Simulation summary

Compound, Space group, Method, V/N [Å³/atom]
SnGe2SiO8, P-4, MACE-MPA-0 (machine-learned potential), 17.9
Nb2Ge, I4/mcm, r2SCAN, 17.0